Formula, Symmetry, Case, Method, Average DOS within approximately ±0.2 eV of the Fermi level [states/eV per atom]
hexagonal Ti3Sn, -, -, LDA (VWN), 1.042
TaNbW2C2N2, "Pmm2, orthorhombic", biaxially strained by +3% in the (001) plane, PBE, 0.086